Within rigid-ion Morse (force field), cubic barium zirconium oxide (relaxed from Pm-3m) is found to have an energy per atom referenced to the I4/mcm structure of 0 meV per atom.
Within hybrid DFT (HSE06), hexagonal SnSe2 (stannic selenide) (#194) (remark: doubtful: it includes the strain energy of another functional's geometry) is found to have an energy per atom referenced to the I4/mcm structure of 116.7 meV per atom.
cubic SiS2 (silicon(IV) sulfide) (#205) was studied in rev-vdW-DF2, where its energy per atom referenced to the I4/mcm structure equals 405.8 meV per atom.
Within GFN1-xTB (tight binding), CoSi2 (C2/m) is found to have an energy per atom referenced to the I4/mcm structure of -25.99 meV per atom.
Within DFT-PBEsol, hexagonal Ca2Ag (#189) is found to have an energy per atom referenced to the I4/mcm structure of 2.04 meV per atom.
orthorhombic Zr2Sn (#62) was studied in DFT (LDA) (remark: doubtful: it includes the strain energy of another functional's geometry), where its energy per atom referenced to the I4/mcm structure equals -54.14 meV per atom.
Within SevenNet-l3i5 (machine-learned potential), hexagonal Zr2Si (dizirconium silicide) (#194) is found to have an energy per atom referenced to the I4/mcm structure of 148.1 meV per atom.